Computed values

- Au3BO4 (space group #5): derived from AFQMC on cohesion (with the RPA's size correction) correlation contribution to the cohesive energy 2.18 eV per atom
- SiP (silicon phosphide) (space group #147), no spin: r2SCAN+rVV10 density 2.34 g/cm³, cohesive energy 4.29 eV/atom; vs experimental value: SiP (Cmc21): density = 2.4 g/cm³ (powder)
- SrIrO4 (space group #57): r2SCAN bulk modulus 131 GPa
- Y2MnBBi (space group C2/m): r2SCAN+rVV10 largest atomic moment 2.94 μB, magnetisation 0.00 T, size of the spin polarisation at Fermi level 0.00 %, lead of parallel spins over the best other order -51 meV per magnetic atom
- Sn4C (space group #88): r2SCAN volume 26.4 Å³/atom
- MgHfMn2 (space group #143): r2SCAN density 7.47 g/cm³, energy above competing phases 40 meV/atom, cohesive energy 3.74 eV/atom, states at Fermi level 0.52 per eV per atom
- ZrAs2Se5 (space group #2): r2SCAN+rVV10 density 5.06 g/cm³, energy above competing phases 40 meV/atom, cohesive energy 3.84 eV/atom
- TiIr2O7 (space group #65): r2SCAN+rVV10 energy of formation -1.35 eV/atom